According to r2SCAN meta-GGA, interstitial-type O defect near the boundary of non-crystalline Al<sub>2</sub>O<sub>3</sub> on non-crystalline InGa<sub>3</sub>Zn<sub>2</sub>O<sub>8</sub> (interface 1, depth 2.4 Å into a-Al<sub>2</sub>O<sub>3</sub>, CN(Al) = 3 and CN(O) = 1 for charge 0, CN(Al) = 4 for charge -2) (remark: one site in one model; the same calculation in HSE06 missed its lab check) has a (0/-2) charge transition level above the a-InGa<sub>3</sub>Zn<sub>2</sub>O<sub>8</sub> VBM of 1.39 eV. According to r2SCAN meta-GGA, interstitial-type O defect near the boundary of non-crystalline HfO<sub>2</sub> on non-crystalline InGa<sub>3</sub>Zn<sub>2</sub>O<sub>8</sub> (position 0.0 Å into a-HfO<sub>2</sub> from interface 2, 2 O nearest neighbours at charge +2, 2 Hf + 1 In + 1 Zn nearest neighbours at charge -2) (remark: one site in one model; a metastable level in HSE06; the glass itself may hold the carrier; includes a wider rearrangement of the stack; the defect moves or rebonds away from this site; not converged with the cell's size; the same calculation in HSE06 missed its lab check) has a (0/-1) charge transition level above the a-InGa<sub>3</sub>Zn<sub>2</sub>O<sub>8</sub> VBM of 0.94 eV and a (-1/-2) charge transition level above the a-InGa<sub>3</sub>Zn<sub>2</sub>O<sub>8</sub> VBM of 0.64 eV.